First-principles data

r2SCAN+U predicts that MnF3 in C2/c has a D_calc of 3.66 g/cm^3 and an energy relative to competing phases of -82 meV per atom. In experiments on it, the density is 3.701 g/cm³ (monoclinic, VF3 type, powder, 291 K, X-ray diffraction).

r²SCAN gives CaLa2Al in Cmcm a D_calc of 4.59 g/cm^3, a cohesive energy E_c of 3.58 eV per atom and a DOS(E_F) of 0.76 per eV per atom.

r²SCAN gives Ba3Al2O6 in P-1 a D_calc of 4.70 g/cm^3 and a cohesive energy E_c of 5.85 eV per atom.

r²SCAN gives BaPa2O6 in P4/mmm a D_calc of 7.06 g/cm^3 and an energy relative to competing phases of -11 meV per atom.